Simulation summary

Calculations on Hf3Re2Tl [No. 123] with DFT (r2SCAN) yield a mean interband ε2 from 800 to 2500 nm of 19.

With DFT (r2SCAN), we obtain for Li4OsO5 [No. 87] an electron density of states mass of 5.9 m_e, an effective density of conduction states at 300 K of 3.6e+20 per cm³, a distance to the next conduction band of its spin of 0.35 eV, a hole mass of 5.6 m_e, a hole density of states mass of 12 m_e and an effective density of valence states at 300 K of 9.8e+20 per cm³.

Calculations on lanthanum vanadate [No. 125] with DFT (r2SCAN) yield an electron mass (in the ab plane) of 1.6 m_e and an electron mass (along c) of 1.1 m_e.

Calculations on Nb2FeSi2 [No. 71] with DFT (r2SCAN) yield a shear modulus of 112 GPa, a Young's modulus of 284 GPa, a Poisson ratio of 0.26, a density of 6.90 g/cm³, a hydrostatic bulk modulus of 198 GPa and a universal anisotropy index of 0.46.